First-principles data

Compound & Case & Theory & Remark & Result \\
\hline
baddeleyite-type HfO$_2$ & (Lu$_\text{Hf}$–S$_\text{O}$) defect complex, charge +3, on the O site with 3 Hf at 2.04 to 2.14 Å, atom: Lu with 6 O at 2.08 to 2.33 Å and 1 S at 2.79 Å, part of the defect & r²SCAN & - & ground-state Bader charge of Lu 2.18 e \\
a-SiO$_2$ (4.1 OH/nm²) & band of the O-H stretch of hydrogen-bonded OH bonded to Si (the higher in wavenumber of 2 such; one mode per cell) at the reacting site before the step O-H* + SiMe3(OEt) → O-SiMe2(OEt)* + CH4, 1.5 nm² cell & r2SCAN+rVV10 & such values missed their lab check in r2SCAN+rVV10; one small patch, and a learned potential made the glass & wave number (harmonic) 3604 cm⁻¹; harmonic wavenumber with deuterium substituted for hydrogen 2624 cm⁻¹ \\